LiMgOF [P4/nmm] / TDDFT on the F centre (PBE0, in an embedded cluster) / mean energy of the F centre's absorption band by TDDFT: 5.19 eV / photon energy of the lowest part of the F centre's band by TDDFT: 5.08 eV / splitting of the F centre's band by TDDFT: 0.31 eV